First-principles data

CsAgCl2 [P4/nmm], (100) surface, 5.0 Å film / LDA / surface energy per unit area 0.3 J/m2
CuCo3 [R-3m], (11-20) surface plane, 7.4 Å thick film / r²SCAN+rVV10 (remark: doubtful: it includes the strain energy of another functional's geometry) / surface energy per unit area 2.7 J/m2
Ca3TaN3 [Cmcm], (001) surface, 7.6 Å film / N12 (remark: doubtful: it includes the strain energy of another functional's geometry) / surface energy per unit area 0.8 J/m2
AlBN2 [R3m], (11-20) surface plane, 5.7 Å thick film / r²SCAN / surface energy per unit area 0.9 J/m2
RhCa2 [Fm-3m], (1 1 1) surface plane, 7.9 Å thick film / optB86b-vdW (remark: doubtful: it includes the strain energy of another functional's geometry) / surface energy per unit area 0.7 J/m2
AuPb2I7 [P-1], (1 0 0) surface plane, 4.3 Å thick film / r²SCAN / surface energy per unit area 0.1 J/m2
Ti2MoAu [P4/mmm], (110) surface, 11.3 Å film / r²SCAN+SOC / surface energy per unit area 2.1 J/m2
Ga2PdY [Cmcm], (0 1 0) surface plane, 10.0 Å thick film / GGA-PBEsol / surface energy per unit area 1.3 J/m2